1. monoclinic Zn2Al2Se5 (space group No. 5), As_{Se}: the study of a defect (r2SCAN, against HSE06's band edges) mid-gap defect formation energy in the most favourable chemical-potential limit 1.08 eV
2. orthorhombic RaSmCdPSe2 (space group No. 62): DD-r2SCANH (remark: 4f levels left out) difference between the lowest direct and fundamental band gaps (E_dir − E_g) in DD-r2SCANH 0.00 eV
3. MnCoRhSb (space group P4/nmm): DFT-r2SCAN incompressibility 177 GPa
4. orthorhombic ordered BeTe0.5Se0.5(010) surface (space group No. 29): r2SCAN+rVV10 γ_surf 0.6 J/m²
5. tetragonal ordered HgIn1.5Al0.5SnP4 (space group No. 81): r2SCAN+rVV10 net magnetic moment μ 0.0 μB per atom
6. orthorhombic Li2MnP4O12 (space group No. 62): r2SCAN+U mass density 2.88 g cm⁻³, decomposition energy (negative if stable) 10 meV per atom
7. tetragonal La2Bi4O8Te(001) surface (space group No. 123): r2SCAN+rVV10 γ_surf 0.4 J/m²
8. cubic PtZn3 (space group No. 221): DFT-r2SCAN rigidity modulus 46 GPa, E 124 GPa
9. orthorhombic Ca8Sb2Te5 (space group No. 63): r2SCAN+rVV10 rigidity modulus 16 GPa, E 43 GPa
10. tetragonal Hf5Au10Zn3In2(103) surface (space group No. 139): DFT-r2SCAN γ_surf 1.3 J/m²
11. K2B4N5H (space group Pnma): DFT-r2SCAN formation energy per atom -1.0 eV/atom
12. monoclinic TiVP4 (space group No. 8): DFT-r2SCAN rigidity modulus 93 GPa, E 229 GPa
13. orthorhombic RuZn3H (space group No. 74): DFT-r2SCAN formation energy per atom 0.0 eV/atom
14. monoclinic ordered CaSn1.5Ge0.5P2 (space group No. 12): DFT-r2SCAN mass density 4.42 g cm⁻³, decomposition energy (negative if stable) 33 meV per atom, cohesive energy 3.69 eV/atom, DOS at the Fermi level 0.06 per eV per atom
15. MnAs2O4 (space group P42/mbc): r2SCAN+U formation energy per atom -1.6 eV/atom
16. Mg7Be15In2Te24 (space group P1): HSEsol calculated band gap 0.9 eV
17. AlTe (space group P63/mmc): r2SCAN+rVV10 mass density 4.09 g cm⁻³, decomposition energy (negative if stable) 2 meV per atom, cohesive energy 3.56 eV/atom
18. triclinic Rb2FeSi3O9 (space group No. 2): r2SCAN+U incompressibility 73 GPa
19. A15 Zr3Au(321) surface (space group No. 223): DFT-r2SCAN work function Φ 3.5 eV
20. monoclinic NaNbS6(130) surface (space group No. 9): r2SCAN+rVV10 γ_surf 0.3 J/m²
21. triclinic Ti15Sn4WO40(010) surface (space group No. 1): DFT-r2SCAN γ_surf 1.2 J/m²
22. monoclinic TaNCl2 (space group No. 12): r2SCAN+rVV10 net magnetic moment μ 0.0 μB per atom
23. SiB3 (space group Imma): DFT-r2SCAN mass density 2.47 g cm⁻³, decomposition energy (negative if stable) -43 meV per atom, cohesive energy 5.85 eV/atom; vs experiment: density = 2.52 g/cm³ (orthorhombic)
24. Ag2CdSnSe3S (space group Cm), (010) surface: r2SCAN+rVV10 (remark: perhaps lowered by a distortion) γ_surf 0.5 J/m²